DFT results

## NiB (space group Cmcm), Li substituting for Ni, 1 in 12
r²SCAN results
density of states within about 0.4 eV of the Fermi energy: 0.303 states/eV per atom

## orthorhombic Ga<sub>5</sub>InP<sub>6</sub> (space group Pmm2, no. 25), aluminum-on-gallium substitution (Al<sub>Ga</sub>) (site 1 of 3), 10% Al
HSE results
calculated largest gap near E<sub>F</sub>: 2.151 eV
calculated electronic gap between occupied and empty levels: 2.151 eV

## rhombohedral SnPb<sub>3</sub>S<sub>4</sub> (space group R-3m, no. 166), (10-10)-oriented surface, 3.6 Å film
r²SCAN results
E<sub>vac</sub> − E<sub>CBM</sub>: 3.67 eV

## rhombohedral GeSbTe<sub>3</sub> (space group R3m, no. 160)
r2SCAN+rVV10 results
atomic volume: 30.1 Å³ per atom

## cubic Al<sub>2</sub>CuPd (space group Fm-3m, no. 225)
r2SCAN+rVV10 results
density of states within about 0.4 eV of the Fermi energy: 0.190 states/eV per atom

## monoclinic ordered ZnSiP<sub>1.5</sub>As<sub>0.5</sub> (space group C2, no. 5), selenium-on-arsenic substitution (Se<sub>As</sub>), 1 in 4
r²SCAN results
length of lattice vector a: 11.84 angstrom
unit cell dimension b: 5.411 angstrom
c: 5.459 angstrom
mean distance between the dopant and its 4 nearest neighbours: 2.502 angstrom
change in average atomic volume: 0.126 %

## HgZn2S2Te (space group Imm2), (100) surface, 4.0 Å film
HSE results
ionisation energy: 6.23 eV

## tetragonal ordered Ga<sub>0.5</sub>Al<sub>0.5</sub>N (space group P4/nmm, no. 129), neutral vacant aluminum site (Va<sub>Al</sub>), 32-atom cell
GGA-PBEsol results
remark: doubtful: the moment doesn't fit the electron count, so bands are partly filled on this k-mesh
calculated largest gap near E<sub>F</sub>: 1.671 eV
calculated electronic gap between occupied and empty levels: 0.000 eV

## tetragonal Pt<sub>4</sub>Fe<sub>5</sub> (space group I4/mmm, no. 139)
PET-OMat-S (machine-learned potential) results
formation energy per atom: -0.17 eV/atom

## BaPtN (space group P42/mmc), Au substituting for Pt, 1 in 8
WC results
substitution energy E<sub>sub</sub>: 1.43 eV

## ZnIr2Sn2 (space group P-3m1), neutral C interstitial, 30-atom cell, from the pure elements
HSE results
remark: doubtful: it includes the strain energy of another functional's geometry
ΔE<sub>f</sub>: 2.80 eV

## tetragonal HfSc<sub>2</sub>Ge<sub>2</sub> (space group P4/mbm, no. 127), (100)-oriented surface, 3.6 Å film
r²SCAN results
calculated band gap: 0.00 eV

## tetragonal AuMg<sub>2</sub>BaSi (space group I4mm, no. 107)
WC results
density of states within about 0.2 eV of the Fermi energy: 0.407 states/eV per atom

## tetragonal Sn<sub>2</sub>CuPd<sub>9</sub> (space group P4/mmm, no. 123)
r²SCAN results
length of lattice vector a: 3.991 angstrom
c: 11.61 angstrom

## monoclinic Y<sub>4</sub>N<sub>2</sub>STe<sub>2</sub> (space group C2/m, no. 12), (010)-oriented surface, 7.9 Å film
HSE results
calculated band gap: 2.21 eV

## GaAlBSb3 (space group Cm)
SevenNet-0 (machine-learned potential) results
formation energy per atom: 0.14 eV/atom